When Ba15WP48 [P1] is calculated with r2SCAN+rVV10, the B0 is 44 GPa. We ran r2SCAN+U on Li2MnF4 [C2/c] and found that its B0 is 47 GPa. When the (10-14) facet of ordered Hf0.5Ti0.5N [R-3m] is calculated with the study of adsorption in HSE06 (starting from r2SCAN's structures), the ΔE_H* (HSE06) is -0.37 eV, the ΔE_S* (HSE06) is -1.58 eV and the HSE06 adsorption energy of H relative to that of S is 1.21 eV. When the (0001) surface of Zr2Te3 [R-3] is calculated with r2SCAN+rVV10, the surface formation energy is 0.75 J/m2.